First-principles data

| Compound | Symmetry | System | Method | Remark | Result |
|---|---|---|---|---|---|
| CH3Cl(ads) on HfSi(210) (Si-term., b < c < a) | - | - | detailed balance with unit sticking on optB88-vdW//rev-vdW-DF2 | the same calculation in rev-vdW-DF2 missed its lab check on binding energies | log10 of the desorption rate constant in s⁻¹ at 200 °C 7.1; log10 of the desorption rate constant in s⁻¹ at 300 °C 8.4; log10 of the desorption rate constant in s⁻¹ at 400 °C 9.3 |
| ZrO2 in non-crystalline form | - | reaction Zr-O + H2O → Zr-OH + H-O of one molecule with one Zr-O bond, one bond chosen as representative, 2.05 Å long, coordination 7 O at the attacked Zr and 3 Zr at the leaving O, angles to the bond at that O 98° and 140° | r2SCAN on r2SCAN+rVV10 geometries | the same calculation in r2SCAN+rVV10 missed its lab check on reaction energies; a learned potential made the glass; other bonds change too; the search is unsure in glasses with a metal; the attacked bond doesn't fully break | reaction energy relative to the gas-phase molecule and the pristine glass (negative = exothermic) 0.40 eV |
| O vacancy near the Al2O3/4H-SiC(0001) interface | - | 0.5 Å into the amorphous Al2O3 from interface 2, the C face, (000-1), of 4H-SiC against Al2O3, at a site bonded to 1 Al + 1 C | HSE | one site in one model | net magnetic moment (spin only) in charge state -2 0.00 Bohr magnetons; shortest distance between neighboring atoms across the vacancy, C-Al, charge state -2 2.31 angstrom |
| single N_Mo defect on a site 0.7 Å under the stepped (321) surface of Mo | - | off-site relaxation of N | BEEF-vdW on rescaled rev-vdW-DF2 geometries | the same calculation in rev-vdW-DF2 missed its lab check on pure metals; metastable, as the impurity lies lower away from the site | substitution energy E_sub with NH3 gas minus 3/2 H2 as the N reservoir and solid Mo as the Mo reservoir 0.54 eV; E_seg (vs. equivalent site 4.0 Å deep, negative when this site is preferred) -2.05 eV |
| rock-salt MgO | - | Mg vacancy, charge +2, spin 2, about D4h symmetry, nucleus: Mg with 6 O at 2.07 to 2.14 Å, 2.14 Å from the atom with the most spin, mean of 8 alike | DD-PBE0 on HSE06 geometries | HSE06, which gave the structure, may spread the hole too far | ²⁵Mg NQCC 3.19 MHz; spin density integrated over the atom's Voronoi cell -0.007 electrons |
| HfO2 in the monoclinic P21/c structure, cation sublattice 6.25% occupied by Mo and 3.12% vacant to compensate the dopant charge | - | unstressed, disorder represented by a single Hf29Mo2O64 quasirandom cell | r2SCAN+rVV10 | not checked against measurements | calculated band-gap energy (counting any defect levels) 2.03 eV |
| gas-phase dissociation HfF3(NMe2)⁻ → HfF2(NMe2) + F⁻ | - | - | ωB97M-V//ωB97X-D3(BJ) | not checked against measurements | dissociation energy D_0 3.63 eV |
| 3C-SiC | F-43m | Be on Si's site, charge -2, no free-carrier scattering, 1e20 defects/cm³ | HSE06 (partly with r2SCAN force constants) + T-matrix and Boltzmann transport | the same calculation in r2SCAN missed its lab check on dopants that give free carriers; the defect's scattering is probably a little low; the change in the bonds probably reaches beyond the atoms calculated | relative reduction in κph (300 K) 24 %; defect contribution to the thermal resistivity at room temperature 0.58 m K/kW |